Ge moving between two O atoms bonded to the same Si⁴⁺ at the Si(001)/SiO2 interface (model A, around site 18, with Si–O–Si angles of 144° and 154°) by PET-MAD (a learned potential) => formation energy with the atom's chemical potential taken in crystalline Si 3.19 eV, net energy change on hopping 1.01 eV
Σ3 (110) twist grain boundary in Mo with S at interstitial site 2 by PET-MAD (a learned potential) => energy of segregation per defect -0.000781 eV, grain boundary expansion 0.627 Å
C migration along the Si⁰–Si²⁺–NH path (NH replacing O) at the Si(001)/SiO2 interface under -2.0% strain (model A, entry 47: Si–Si = 2.36 Å, Si–O–Si = 147°) by PET-MAD (a learned potential) => net energy change on hopping 1.60 eV, migration barrier 2.26 eV
a Σ5(310) grain boundary in Cu with S in hole 3 by PET-MAD (a learned potential) => energy of segregation per defect -0.839 eV, grain boundary expansion 0.928 Å
Σ9(221) grain boundary in Cu with substitutional C at the loose site and a vacancy at the tight site by PET-MAD (a learned potential) => energy of segregation per defect -0.452 eV, grain boundary expansion 0.865 Å
Si(111)/SiO2 interface (model A, ε = +5.0%) with Si hopping via O-Si⁴⁺-O around site 29 (θ(Si-O-Si) = 148°, 131°) by HSE06 (VASP, on relaxed structures) => formation energy with the atom's chemical potential taken in crystalline Si 2.04 eV, migration barrier 2.92 eV
a Σ11(113) grain boundary in Rh with H in hole 1 and H in hole 2 by LDA (CP2K, on a learned potential's structure) => area-specific resistance 0.3394 fΩ m²
a (20-21) grain boundary in Ru with O in hole 1 by LDA (SIESTA, on a learned potential's structure, single-ζ) => area-specific resistance 0.767 fΩ m²
B_Si in the film at the a-Ti0.50Si0.50/Si interface (sample 7, site 11, neighbors: 7 Ti, 2 Si) by HSE06+SOC => energy of segregation from the bulk -0.596 eV, change in n-type Schottky barrier height -0.00306 eV
oxygen on the (0001) face of zirconium after a 1-langmuir dose of O2 at 450 K by the mean of r²SCAN and BEEF-vdW => E_ads of the last O atoms -6.04 eV, mean adsorption energy of oxygen -6.04 eV
interstitial P in the amorphous film of an a-Ti0.50(Si,Ge)0.50/Si0.5Ge0.5 contact (site 1, 1 Ti, 3 Ge and 2 Si neighbors, sample 19) by PET-MAD (a learned potential, unrelaxed) => energy of segregation from the bulk 2.17 eV
oxygen on a monolayer of Ta on W on Mo(110) at +2% strain by the mean of r²SCAN and BEEF-vdW => energy of adsorption of oxygen at 1/4 ML surface coverage -4.92 eV, change in surface work function upon adsorption of 1/4 ML -0.14 eV, energy cost of switching the first and second atomic layers with O on the surface 0.39 eV atom⁻¹
a Σ3(111) grain boundary in W with H in hole 1 by LDA (CP2K, on a learned potential's structure) => area-specific resistance 1.590 fΩ m²
Si hopping along Si⁰-Pb(for Si¹⁺)-O at a Si(110)/SiO2 interface, model A (entry 28: Si-Si 2.37 Å, Si-O-Si 143°) at -0.1% strain by PET-MAD (a learned potential) => formation energy with the atom's chemical potential taken in crystalline Si 0.657 eV, net energy change on hopping 1.49 eV
oxygen on the (110) face of tungsten after a 100-langmuir dose of O2 at 300 K by BEEF-vdW (VASP) => E_ads of the last O atoms -3.25 eV, mean adsorption energy of oxygen -3.69 eV
O on the Re(0001)-supported Ir monolayer with an interlayer of Os (slab strained by -5%) by the mean of r²SCAN and BEEF-vdW => energy of adsorption of oxygen at 1/4 ML surface coverage -1.34 eV, adsorption energy of oxygen on increasing the coverage from 1/4 to 1/2 ML -0.876 eV, change in surface work function upon adsorption of 1/4 ML 0.45 eV, wavenumber of the perpendicular mode of adsorbed O at 1/4 ML 523 1/cm, energy cost of switching the first and second atomic layers with O on the surface -0.28 eV atom⁻¹